Computed values

crystal & symmetry & case & theory & mean O 1s BE (HSE06 with a core hole) [eV] \\
\hline
tetragonal ZnSb2O4 & #135 & element: O & HSE06, with a core hole and no reference & 527.69 \\
ferroelectric BaAl2O4 & - & element: O & HSE06, with a core hole and no reference & 526.75 \\
In2O3 & Pbcn & - & HSE06, with a core hole and no reference & 526.31 \\
orthorhombic InWO4 & #62 & element: O & HSE06, with a core hole and no reference & 528.57 \\
monoclinic La5W2O12 & #12 & - & HSE06, with a core hole and no reference & 529.40 \\